Within DFT-PBEsol, the (001) surface of MnP-type tungsten phosphide (t_film = 9.3 Å) is found to have a surface energy σ of 2.46 J/m^2. Within DFT (LDA), a neutral missing Rb atom (site 2 of 2) in Rb2Sn2O3 in R-3m (supercell size: 28 atoms) (remark: doubtful) is found to have a total spin moment per cell of 0.004 Bohr magnetons and a largest single-site spin moment (m_max) of 0.000 Bohr magnetons. Experimentally, Sc (phase not stated) has a work function of 3.5 eV (polycrystal, preferred literature value). The (111) surface of scandium in Fm-3m (t_film = 8.1 Å) was studied in DFT-r2SCAN, where its vacuum work function equals 3.74 eV. Within DFT-PBEsol, the (110) surface of Li3Ag2 in P4/mmm (t_film = 6.7 Å) is found to have an average nearest-neighbor distance of 2.661 Å, a slab thickness between the outermost nuclei of 4.920 Å and a separation of the closest pair of atoms of 2.541 Å. Within DFT-PBE, Al7P3Sb2As2 in P1 is found to have a formation enthalpy of -0.43 eV atom⁻¹. The (11-20) surface of CuPt-ordered InGaSb2 in R3m (6.7 Å film) was studied in DFT (LDA) (remark: doubtful: it includes the strain energy of another functional's geometry), where its surface energy σ equals 0.57 J/m^2. Within DFT-PBEsol, the (100) surface of CaBGeP in P4/nmm (t_film = 6.0 Å) is found to have a vacuum work function of 4.10 eV. Measurements on In (tetragonal, I4/mmm) find a work function of 4.12 eV. The (111) surface of In in Im-3m (4.3 Å film) was studied in DFT-PBEsol, where its vacuum work function equals 4.13 eV.